DFT results

Within optB88-vdW on rev-vdW-DF2 geometries, an ordered monolayer of the phosphonic acid C10H6F17O3P (R-PO(OH)2 → RPO3H* + ½ H2, R = 1H,1H,2H,2H-perfluorodecyl) on bare θ-TaN(0001), ending in Ta (3.84 molecules per nm², 2 per cell) (remark: not checked against measurements; noisy by about 0.05 eV) is found to have a φ (uncoated substrate) of 5.26 eV.
Within optB88-vdW on rev-vdW-DF2 geometries, an ordered monolayer of the phosphonic acid C10H6F17O3P (R-PO(OH)2 → RPO3H* + H*, R = 1H,1H,2H,2H-perfluorodecyl, H* on a surface anion) on bare MgO(100) (3.25 molecules per nm², 2 per cell) (remark: not checked against measurements) is found to have a reaction energy per molecule relative to the uncoated surface and gas-phase molecules (negative = favorable) of -3.47 eV.